Within DFT (PBEsol), ZrO2 (polar orthorhombic Pca2₁) doped with K on 6.25% of the cation sublattice and charge-balanced by vacancies on 4.69% of O sites (relaxed lattice parameters and positions (zero stress), one Zr30K2O61 SQS, no configurational averaging) (remark: a more distorted form of the stress-free polar phase is lower) is found to have a mean static permittivity (at fixed strain) of 25.6, a static permittivity along the long axis a (at fixed strain) of 22.8, a static permittivity along b (at fixed strain) of 26.6 and a static permittivity along the polar axis c (at fixed strain) of 27.3.
An O atom (in C2H6AlO3; bonded to 2 O) of the adsorbed product of the step O-AlMe2* + O3 → O-AlMe(OOOMe)* (earlier: AlMe3 monomer binds at O-H and loses Me as CH4) on hydroxylated α-Al2O3(0001), with 15.3 bridging OH per nm² (coverage 0.73 per nm²) was studied in r²SCAN on r²SCAN+rVV10 geometries (remark: the product may have lower forms; less sure, as electrons probably drifted into a level that the hole pulls down), where its Bader charge of O (with the core hole, counting its charge) equals 0.01 e and its adsorbate's gain of Bader electrons with the core hole (which overstates the charge transfer) equals 0.16.
An O atom (bonded to H and C) of intact adsorbed EtCOOH on Si(100)-p(2×2) (clean, buckled dimers) (surface coverage 0.85 nm⁻²) was studied in PBEsol ΔSCF on r²SCAN+rVV10 geometries, where its core-level O 1s binding energy (from the vacuum level of the adsorbate-free surface, calibrated to one measured line) equals 537.21 eV.
Within PBEsol ΔSCF on HSE06 geometries, a Si atom (bonded to 1 N at 1.88 Å and 2 C at 2.03 to 2.05 Å; 0.0 Å from the defect's centre; 0.4 Å into the 4H-SiC from the interface) at a Si dangling bond (backed by two C and one N) (charge -1; 0.4 Å into the 4H-SiC from the interface) in a stack of SiO2/4H-SiC(11-20) structure after nitridation (remark: atoms' shifts narrowly missed their lab check; one small model of the interface; the frozen core made Si's shifts 12% too large in test molecules) is found to have a core-level Si 2p binding-energy shift (relative to the same atom without the defect) of -1.88 eV, an initial-state part of the Si 2p shift (relative to the same atom without the defect) of -1.64 eV and a final-state (screening) part of the Si 2p shift (relative to the same atom without the defect) of -0.24 eV.
the product complex of the gas-phase abstraction Rh(acac)3 + OH → Rh(CH3C(O)CHC(CH2)O)(acac)2 + H2O (doublet; acac: acetylacetonate) was studied in ωB97X-D3(BJ), where its C-H distance (bond that the reaction breaks) equals 3.95 Å, its C-H Mayer bond order (bond that the reaction breaks) equals 0.00, its O-H distance (bond that the reaction forms) equals 0.97 Å and its O-H Mayer bond order (bond that the reaction forms) equals 0.99.
Within DFT (r2SCAN), an O atom (bonded to 3 In; 2.87 Å from the defect) at an O vacancy holding one H (charge +1; as H on metal; the missing O was bonded to 1 In, 1 Ga and 2 Zn; nearest metals Ga at 1.9 Å, Zn at 2.4 Å, Zn at 2.5 Å, In at 2.8 Å and Ga at 3.3 Å) in amorphous InGaZnO4 quenched at 270 K/ps (remark: such values missed their lab check; a learned potential made the glass) is found to have a quadrupole coupling C_Q of ¹⁷O of 3.77 MHz and a field-gradient asymmetry η of 0.21.
Na at the C position in 3C-SiC (defect charge +3, Na relaxes away from the ideal site) was studied in DFT (r2SCAN), where its distance from Na to C (the nearest C among the neighbors of Na and of its starting site) equals 2.31 Å, its distance from Na to Si (the nearest Si among the neighbors of Na and of its starting site) equals 2.33 Å, its distance from Na to Si (the 2nd to 3rd nearest Si among the neighbors of Na and of its starting site) equals 2.35 Å, its distance from Na to C (the 2nd to 3rd nearest C among the neighbors of Na and of its starting site) equals 2.36 Å and its distance from Na to Si (the 4th nearest Si among the neighbors of Na and of its starting site) equals 2.92 Å.
Within LAK on r²SCAN geometries, Tl-doped Si (Fd-3m, 7.7×10²⁰ cm⁻³, 1.56 at.% substitutional Tl) (non-SOC calculation, ordered array of neutral impurities, host at its undoped r2SCAN lattice constants) (remark: the same calculation in HSE06 missed its lab check) is found to have a calculated change in the band gap on doping (between the host-like band edges) of -0.226 eV.